With r²SCAN, we obtain for ZrIrZn (No. 63) a R at λ = 450 nm of 41 %, a R at λ = 550 nm of 43 %, a R at λ = 633 nm of 46 % and a R at λ = 650 nm of 47 %. With r²SCAN, we obtain for TaPdPt (No. 40) a R at λ = 450 nm of 51 %, a R at λ = 550 nm of 49 %, a R at λ = 633 nm of 46 % and a R at λ = 650 nm of 45 %. Calculations on La2ScAu3Ge4 (No. 115) with r²SCAN yield a R at λ = 450 nm of 54 %, a R at λ = 550 nm of 52 %, a R at λ = 633 nm of 50 % and a R at λ = 650 nm of 50 %. Calculations on La5Sn3Br (No. 193) with r²SCAN yield a R at λ = 450 nm of 42 %, a R at λ = 550 nm of 46 %, a R at λ = 633 nm of 43 % and a R at λ = 650 nm of 43 %. With r²SCAN, we obtain for TiRhSi2 (No. 62) a R at λ = 450 nm of 51 %, a R at λ = 550 nm of 56 %, a R at λ = 633 nm of 56 % and a R at λ = 650 nm of 55 %. Calculations on Sc5BiSb4 (No. 71) with r2SCAN+rVV10 yield a R at λ = 450 nm of 45 %, a R at λ = 550 nm of 44 %, a R at λ = 633 nm of 45 % and a R at λ = 650 nm of 45 %. Calculations on ordered Hf0.5Zr0.5Co2B2 (No. 123) with r²SCAN yield a R at λ = 450 nm of 48 %, a R at λ = 550 nm of 56 %, a R at λ = 633 nm of 61 % and a R at λ = 650 nm of 61 %. Calculations on AgZn2GaSe4 (No. 6) with r²SCAN yield a R at λ = 450 nm of 26 %, a R at λ = 550 nm of 24 %, a R at λ = 633 nm of 23 % and a R at λ = 650 nm of 23 %. Calculations on BaAgIn5 (No. 123) with r²SCAN yield a R at λ = 450 nm of 71 %, a R at λ = 550 nm of 73 %, a R at λ = 633 nm of 77 % and a R at λ = 650 nm of 77 %. With r²SCAN, we obtain for Yb2Cd(BO3)2 (No. 12) a R at λ = 450 nm of 11 %, a R at λ = 550 nm of 8 %, a R at λ = 633 nm of 8 % and a R at λ = 650 nm of 8 %. Calculations on Y3Rh2Ga3 (No. 63) with r²SCAN yield a R at λ = 450 nm of 46 %, a R at λ = 550 nm of 51 %, a R at λ = 633 nm of 54 % and a R at λ = 650 nm of 54 %. With r2SCAN+rVV10, we obtain for SbS (No. 164) a R at λ = 450 nm of 54 %, a R at λ = 550 nm of 51 %, a R at λ = 633 nm of 47 % and a R at λ = 650 nm of 47 %.